DFT results

## MoI$_{4}$* dissociation into MoI$_{3}$* and I* on Si-terminated Mo$_{3}$Si(110) with 14.8 preadsorbed H atoms per nm², lateral cell area: 1.35 nm²
rev-vdW-DF2 results
remark: the layer rearranges into a higher form than its reference, and a lower one may exist
transition-state Mo–I bond length for the bond being broken: 3.59 Å
imaginary frequency of the transition state (magnitude, rigid slab): 29 cm^-1
Bader charge on the adsorbate in the transition state (net): -0.68 e
zero-point energy correction to the forward activation energy: -0.01 eV